crystal  symmetry  case  theory  remark  formation energy [eV]
ordered Si₀.₅Sn₀.₅  Ama2, orthorhombic  neutral H interstitial defect (Hᵢ), 48-atom cell, Sn-rich  r2SCAN  -  0.4
Ga₃P₂As  Cm, monoclinic  neutral Ga vacancy defect (Vac_Ga) (site 4 of 6), 36-atom cell, from the pure elements  PET-OMat-S (machine-learned potential)  -  3.5
Hf3ZrS5Se3  Pm  neutral S vacancy (site 4 of 5), 24-atom cell, from the pure elements  PBE+D3(BJ)  -  4.3
NaZnAs  P4/nmm, tetragonal  neutral antisite As on the Na sublattice (As_Na), 24-atom cell, from the pure elements  PBEsol  -  2.2
half-Heusler YAuSn  -  neutral antisite Sn on the Au sublattice (Sn_Au), 24-atom cell, from the pure elements  r2SCAN  -  3.3
wurtzite GaP  P63mc  neutral P vacancy, under -1.5% of biaxial strain in the (0001) plane, 36-atom cell, P-rich  PBE  -  3.2
MgZn₃S₃Te  P3m1, trigonal  neutral Te vacancy defect (Vac_Te), 32-atom cell, from the pure elements  PBEsol  -  2.3
In2CO  R3m  neutral O interstitial, 28-atom cell, from the pure elements  r2SCAN+D3(BJ)-ATM  doubtful: it includes the strain energy of another functional's geometry  -1.4
In₃GaSe₂S₂  R3m, rhombohedral  neutral S vacancy defect (Vac_S) (site 2 of 2), 32-atom cell, from the pure elements  LDA  doubtful: it includes the strain energy of another functional's geometry  2.8
ordered Al₀.₅Ga₁.₅O₃  Cm, monoclinic  neutral Ga vacancy defect (Vac_Ga) (site 3 of 3), 30-atom cell, from the pure elements  revTPSS  doubtful: it includes the strain energy of another functional's geometry  9.1
CaMgGe2Si2  R3m  neutral C interstitial, 24-atom cell, from the pure elements  RPBE  doubtful: it includes the strain energy of another functional's geometry  1.9
ordered ZnS₀.₅Se₀.₅  P3m1, trigonal  neutral Cu interstitial defect (Cuᵢ), under +1% of biaxial strain in the (0001) plane, 36-atom cell, from the pure elements  PBE  doubtful  2.5
In₆Se₅S  P1, triclinic  neutral Li interstitial defect (Liᵢ), 36-atom cell, from the pure elements  PBE+D3(BJ)  doubtful  -0.7
LiNbO3-type MnTiO₃  -  neutral Ti vacancy defect (Vac_Ti), 40-atom cell, from the pure elements  PBE  -  5.7
InGa2P2Bi  P3m1  neutral Bi-on-Ga antisite (next to 3 Bi and 1 P), 24-atom cell, from the pure elements  PBEsol  -  1.1
MoSi₄C₅  P3m1, trigonal  neutral C vacancy defect (Vac_C) (site 4 of 5), 40-atom cell, from the pure elements  LDA  doubtful: it includes the strain energy of another functional's geometry  2.2